Calculated properties

We ran PBEsol on a neutral Nb_Ga center in gallium niobate [I41md] (36-atom cell, from the pure elements) and found that its formation energy is -1.63 eV.
When a neutral B_i center in Ba2Cu4SnSb3 [P-4m2] (30-atom cell, from the pure elements) is calculated with r²SCAN, the formation energy is 2.31 eV.
When a neutral Mg vacancy in RbMgCl3 [P63/mmc] (40-atom cell, from the pure elements) is calculated with r²SCAN+D3(BJ)-ATM (remark: doubtful: it includes the strain energy of another functional's geometry), the formation energy is 8.37 eV.
We ran MACE-MPA-0 (machine-learned potential) on a neutral Ir_As center in IrAsTe [P213] (48-atom cell, from the pure elements) and found that its formation energy is 3.00 eV.
When a neutral Li_Nb center in Li5NbO5 [C2/c] (44-atom cell, from the pure elements) is calculated with r²SCAN, the formation energy is 12.33 eV.
We ran HSE06+D3(BJ) on a neutral O interstitial in AsP [P3m1] (36-atom cell, As-rich) (remark: doubtful: it includes the strain energy of another functional's geometry) and found that its formation energy is 0.15 eV.
We ran r²SCAN on a neutral V_Mo center (site 3 of 3) in NbMo5PtAg [Pmm2] (32-atom cell, from the pure elements) and found that its formation energy is 1.71 eV.
We ran r²SCAN on a neutral Al_Cu center in Sr2Cu3Al6 [P31m] (33-atom cell, from the pure elements) and found that its formation energy is 0.08 eV.
We ran HSE06 on a neutral V_Ti center (site 2 of 5) in Ti5Mo3N4 [Pmm2] (24-atom cell, from the pure elements) (remark: doubtful: it includes the strain energy of another functional's geometry) and found that its formation energy is 3.60 eV.
When a neutral H_i center in Zr3ZnIn2 [P4/mmm] (24-atom cell, from the pure elements) is calculated with HSE06 (remark: doubtful: it includes the strain energy of another functional's geometry), the formation energy is 0.18 eV.
We ran r²SCAN+D3(BJ)-ATM on a neutral V_O center in Sc2BiO [P4/nmm] (32-atom cell, from the pure elements) and found that its formation energy is 6.13 eV.
We ran r²SCAN on a neutral H_i center in SnSi6 [C2/m] (42-atom cell, Si-rich) and found that its formation energy is 1.58 eV.
We ran r²SCAN on a neutral C_i center in Rh4Ni [I4/mmm] (25-atom cell, Rh-rich) and found that its formation energy is 0.67 eV.
When a neutral V_Pt center in CoPtNiSi6 [P3m1] (36-atom cell, from the pure elements) is calculated with MS-PBEl, the formation energy is 3.17 eV.
When a neutral Mg_La center in ordered Mg0.5Zn0.5La [Fm-3m] (32-atom cell, from the pure elements) is calculated with r²SCAN, the formation energy is 0.62 eV.
We ran r²SCAN on a neutral Zn vacancy in RhZn2Ga [P4/mmm] (32-atom cell, from the pure elements) (remark: doubtful) and found that its formation energy is 0.44 eV.
We ran PBEsol on a neutral V_W center in WRu3Si2 [P4/mmm] (24-atom cell, from the pure elements) (remark: doubtful) and found that its formation energy is 3.14 eV.
We ran r²SCAN on a neutral C interstitial in Ca4AuAg2 [R-3m] (28-atom cell, from the pure elements) and found that its formation energy is 1.82 eV.
When a neutral V_Al center (site 4 of 4) in CdAl4P4Se [R3m] (40-atom cell, from the pure elements) is calculated with rev-vdW-DF2 (remark: doubtful: it includes the strain energy of another functional's geometry), the formation energy is 4.98 eV.
When a neutral V_Sn center in PdCuSn4 [Fmmm] (24-atom cell, from the pure elements) is calculated with PBEsol (remark: doubtful), the formation energy is 0.62 eV.
When a neutral V_Zr center (next to 2 C and 1 O) in Zr4CO [Pnc2] (24-atom cell, from the pure elements) is calculated with HSE06 (remark: doubtful: it includes the strain energy of another functional's geometry), the formation energy is 4.20 eV.
We ran PET-MAD-S 1.6 (machine-learned potential) on a neutral B_As center (site 2 of 2) in B3N2As [P3m1] (48-atom cell, from the pure elements) and found that its formation energy is -2.63 eV.
We ran r²SCAN on a neutral Ti vacancy (site 2 of 5) in Ti12ZnGa3 [P4/mmm] (32-atom cell, from the pure elements) and found that its formation energy is 1.77 eV.
We ran PBEsol on a neutral Ca_Cu center in Ca4IrCu [C2/c] (24-atom cell, from the pure elements) and found that its formation energy is 1.61 eV.